Simulation summary

At the GGA-PBEsol level, Y₃TaO₇ (Cmme) shows an energy relative to the C2221 structure of 236.1 meV/atom.
At the SevenNet-l3i5+D3(BJ) (machine-learned potential) level, tetragonal BaTiO₃ (P4mm) shows an energy relative to the C2221 structure of -5.00 meV/atom.
At the BKS (force field) level, alpha-quartz SiO₂ (P3₂21) shows an energy relative to the C2221 structure of -67.91 meV/atom.
At the GGA-PBE level, SnO₂ (P3₂21) shows an energy relative to the C2221 structure of -41.50 meV/atom.